DFT results

Task: estimate the r²SCAN+rVV10, without spin-orbit coupling, over all directions result for Sn2Ti3O10 [Cmm2, no. 35].
Answer: electron effective mass m* 1.15 m0